Q: What does HSE06 give for Co_Pd (site 1 of 4) in tetragonal Pd₉Au₂Zn [P4/mmm] (1 in 18)?
A: The DOS within ~0.4 eV of E_F is 0.543 states/eV per atom, the spin polarization ratio near the Fermi energy is -23.87 %, the cell spin magnetic moment is 4.948 μ_B and the largest on-site spin moment is 2.516 μ_B.

Task: estimate the HSE06 result for a neutral H interstitial in B-Ta2O5 [C2/c] (28-atom cell, Ta-rich) (remark: doubtful: it includes the strain energy of another functional's geometry).
Answer: ΔE_f 1.08 eV